Computed values

When the neutral C vacancy (V_{C}) (next to 3 Ta and 3 Zr) in trigonal zirconium tantalum carbide ZrTa₂C₃ in P3̄m1, trigonal (24-atom cell, from the pure elements) is calculated with GGA-PBE, the defect formation energy is 1.06 eV.

When a neutral Nb vacancy in ZrNbC2 in R-3m (28-atom cell, from the pure elements) is calculated with r²SCAN, the defect formation energy is 6.70 eV.

When a neutral F vacancy in rutile MgF2 in P42/mnm (24-atom cell, Mg-rich) is calculated with GGA-PBE, the defect formation energy is 1.46 eV.

We ran GGA-PBE on a neutral Ga-on-Al antisite defect (Ga_{Al}) (site 2 of 3) in trigonal ordered Ga₀.₅Al₀.₅N in P3m1, trigonal (48-atom cell, from the pure elements) and found that its defect formation energy is 1.87 eV.

We ran PET-OMat-S (machine-learned potential) on the neutral Al vacancy (V_{Al}) (next to 2 As, 1 P and 1 Sb) in orthorhombic ordered Ga₀.₂₅Al₀.₇₅P₀.₂₅Sb₀.₂₅As₀.₅ in Amm2, orthorhombic (32-atom cell, from the pure elements) and found that its defect formation energy is 2.76 eV.

When the neutral Ga vacancy (V_{Ga}) (site 1 of 4) in monoclinic gallium aluminum nitride Ga₂AlN₃ in Cm, monoclinic (24-atom cell, from the pure elements) is calculated with GGA-PBEsol, the defect formation energy is 7.55 eV.

When the neutral P vacancy (V_{P}) (site 2 of 3) in monoclinic ordered GaP₀.₅As₀.₅ in Pm, monoclinic (24-atom cell, from the pure elements) is calculated with GGA-PBEsol, the defect formation energy is 3.07 eV.

When a neutral As-on-In antisite defect (As_{In}) in trigonal indium arsenide (InAs) in P3m1, trigonal (36-atom cell, As-rich) is calculated with GGA-PBEsol (remark: doubtful), the defect formation energy is 1.15 eV.

When the neutral Si vacancy (V_{Si}) (site 3 of 3) in trigonal NbSi₃C₄ in P3m1, trigonal (32-atom cell, from the pure elements) is calculated with PET-MAD-S 1.6 (machine-learned potential), the defect formation energy is 6.93 eV.

We ran r²SCAN+rVV10 on the neutral Bi vacancy (V_{Bi}) (5-fold site) in monoclinic bismuth monochloride (BiCl) in C2/m, monoclinic (24-atom cell, Cl-rich) (remark: doubtful: it includes the strain energy of another functional's geometry) and found that its defect formation energy is 0.07 eV.

We ran PBE+D4 on the neutral In vacancy (V_{In}) (site 2 of 2) in trigonal ordered In₀.₅Ga₀.₂₅Al₀.₂₅Sb in P3m1, trigonal (32-atom cell, from the pure elements) (remark: doubtful: the cell isn't fully relaxed) and found that its defect formation energy is 1.74 eV.

When the neutral H interstitial (Hᵢ) in tetragonal aluminum phosphide (AlP) in I4̄m2, tetragonal (under -2% of biaxial strain in the (001) plane, 32-atom cell, Al-rich) is calculated with PBE+rVV10L (remark: doubtful: it includes the strain energy of another functional's geometry), the defect formation energy is 2.01 eV.

When a neutral C-on-N antisite defect (C_{N}) (next to 5 Ta) in orthorhombic Ta₅NbC₃N₃ in Imm2, orthorhombic (36-atom cell, from the pure elements) is calculated with GGA-PBEsol, the defect formation energy is 2.61 eV.

We ran GGA-PBE on a neutral W-on-Ta antisite defect (W_{Ta}) in rhombohedral intermetallic Ta₃W₄ in R3, rhombohedral (35-atom cell, W-rich) and found that its defect formation energy is -0.29 eV.

When the neutral N vacancy (V_{N}) (site 1 of 6) in monoclinic ordered In₀.₅Al₀.₅N in Cm, monoclinic (36-atom cell, from the pure elements) is calculated with GGA-PBEsol, the defect formation energy is 2.17 eV.

We ran r²SCAN on the neutral Pt vacancy (V_{Pt}) (site 3 of 3) in a sheet of ordered PtS₀.₂₅Se₁.₇₅ (24-atom cell, from the pure elements) (remark: doubtful: it includes the strain energy of another functional's geometry) and found that its defect formation energy is 3.89 eV.

We ran PET-OMat-S (machine-learned potential) on the neutral N vacancy (V_{N}) (next to 3 Ti and 3 Zr) in rhombohedral ordered Zr₀.₅Ti₀.₅N in R3̄m, rhombohedral (32-atom cell, from the pure elements) and found that its defect formation energy is 2.92 eV.

We ran GGA-PBEsol on a neutral Zn vacancy (next to 4 S) in CdZn3S3Se in P3m1 (under +3% of biaxial strain in the (0001) plane (on the ordered crystal's own axes), 32-atom cell, from the pure elements) and found that its defect formation energy is 3.87 eV.

When a neutral Hf interstitial in HfZrO4 in I41/a (24-atom cell, from the pure elements) is calculated with MACE-MPA-0 (machine-learned potential), the defect formation energy is 3.79 eV.

When the neutral Si vacancy (V_{Si}) (site 2 of 2) in orthorhombic Na₂Si₂Se₅ in Cmcm, orthorhombic (36-atom cell, from the pure elements) is calculated with GGA-PBE (remark: doubtful: it includes the strain energy of another functional's geometry), the defect formation energy is 3.78 eV.

When a neutral W vacancy (site 3 of 3) in TaW3Se8 in Pmm2 (24-atom cell, from the pure elements) is calculated with PBE+D3(BJ), the defect formation energy is 3.56 eV.

We ran GGA-PBE on the neutral O vacancy (V_{O}) (next to 2 Si) in hexagonal titanium orthosilicate (TiSiO₄) in P6̄m2, hexagonal (36-atom cell, from the pure elements) and found that its defect formation energy is 5.11 eV.

When a neutral Ag-on-As antisite defect (Ag_{As}) in rhombohedral SrAg₄AsSb in R3m, rhombohedral (28-atom cell, from the pure elements) is calculated with r²SCAN, the defect formation energy is 1.42 eV.

We ran MACE-MPA-0 (machine-learned potential) on a neutral C-on-Si antisite in SnSi3C4 in P-43m (32-atom cell, from the pure elements) and found that its defect formation energy is 4.34 eV.